{"formula": "tin dopant replacing silicon at site 2 of atomic plane 3 (coordinated by 4 Si) at the interface between silicon and amorphous Ti0.33Si0.67, sample 4", "xc": "r2SCAN", "volume change on adding the dopant [Å^3]": 7.04, "post-dopant-removal residual energy [eV]": 0.00033, "residual volume change after dopant removal (absolute value) [Å^3]": 0.10}
{"formula": "P_Ge at the a-Ti0.50(Si,Ge)0.50/Si0.5Ge0.5 interface (wide sample 2, plane 1, site 7, neighbors: 3 Ti, 1 Ge, 2 Si)", "xc": "r2SCAN", "volume change on adding the dopant [Å^3]": -1.47, "post-dopant-removal residual energy [eV]": 0.00022, "residual volume change after dopant removal (absolute value) [Å^3]": 0.019}